compound  space group  functional  elastic constant (C11) [GPa]  elastic constant (C12) [GPa]  elastic constant (C13) [GPa]  elastic constant (C33) [GPa]  elastic constant (C44) [GPa]  elastic constant (C14) [GPa]
rhombohedral Ba₆Ca  R-3m  DFT (r2SCAN)  20.3  4.3  2.8  22.2  5.5  3.2